Calculated properties

compound  system  method  remark  ¹⁷O quadrupole coupling constant (C_Q) [MHz]  quadrupole asymmetry parameter η
a-InGaZnO4 (low density, 5.53 g/cc)  O atom (neighbours Zn at 1.83 Å (which has 3 O), Ga at 1.84 Å (4 O), In at 2.15 Å (6 O); 3.07 Å from the defect) at an O vacancy (charge +2; the missing O was bonded to 1 Ga and 3 Zn; nearest metals Ga at 2.3 Å, Zn at 2.6 Å, Zn at 3.1 Å, Zn at 3.5 Å and Ga at 3.6 Å)  LAK on r²SCAN geometries  such values missed their lab check; a learned potential made the glass  3.60  0.66